r2SCAN+D4, averaged at 300 K gives CdSb₂S₄ (C2/m) an average hole effective mass of 1.22 m0.
r2SCAN+rVV10, averaged at 300 K gives ScCr₂Ga (Fm3̄m) an average hole effective mass of 0.81 m0.
r2SCAN+rVV10, averaged at 300 K predicts that RbHgBr₃ (Pnma) has an average hole effective mass of 1.03 m0.
a calculation of effective masses (r2SCAN on HSE06's structure, without spin-orbit coupling) predicts that Na₄CO₄ (I4̄2m) has an average hole effective mass of 11.40 m0, an electron DOS mass of 0.48 m0, a smallest principal value of the conduction-band effective mass tensor of 0.48 m0, a largest principal value of the conduction-band effective mass tensor of 0.51 m0, a hole density-of-states effective mass of 16.12 m0 and a smallest principal effective mass of holes of 7.27 m0.
r2SCAN+rVV10, averaged at 300 K gives Lu2CCl2 (R-3m) an average hole effective mass of 2.38 m0.
r2SCAN, without spin-orbit coupling, averaged at 300 K gives NaBa₂AgH₆ (P4/mmm) an average hole effective mass of 0.30 m0.
r2SCAN+rVV10, averaged at 300 K gives chalcopyrite CuBSe2 (I-42d) an average hole effective mass of 0.56 m0.
a calculation of effective masses (r2SCAN on HSE06's structure, without spin-orbit coupling) predicts that SrZnO₂ (Pnma) has an average hole effective mass of 2.32 m0, an electron DOS mass of 0.34 m0, a smallest principal value of the conduction-band effective mass tensor of 0.31 m0, a largest principal value of the conduction-band effective mass tensor of 0.39 m0, an energy of the next band above the CBM at the same k-point, relative to the CBM of 1.70 eV and a hole density-of-states effective mass of 7.33 m0.